compound	symmetry	case	theory	remark	result
otherwise H-terminated Si(110)	-	band of the antisymmetric deformation of SiH3 bonded to Si (2 modes per cell) at the reacting site after the step SiH4(g) → SiH3* + H* (at two bonded surface atoms (bare Si and bare Si)), lateral cell size 1.3 nm²	rev-vdW-DF2	the product may have lower forms	intensity-weighted centroid of the harmonic frequencies 904 cm^-1
α-quartz SiO2	P3221	interstitial N, charge +1, C1 symmetry, local vibrational mode: the only one, mainly a stretch of O-N	r²SCAN	its lab check passed, but had no case like this	harmonic wavenumber ν̃ 1596 cm^-1; ν̃_harm (¹⁴N → ¹⁵N at the defect's N) 1568 cm^-1; ω_harm (¹⁶O→¹⁸O, one O at 1.21 Å from defect N) 1553 cm^-1